[r²SCAN+rVV10] IrNi3 in P4/mmm, (110) surface, 7.3 Å film (remark: doubtful: it includes the strain energy of another functional's geometry): surface energy = 2.9 J/m2
[PBEsol] Hf5TiC6 in #164: density of states within about 0.4 eV of the Fermi level = 0.153 states/eV per atom